the hexagonal Rh12Ca2Sb7 (10-10) surface (space group #174) was studied in RPBE, where its DFT-RPBE adsorption energy Ead of molecularly adsorbed H2 equals -0.42 eV.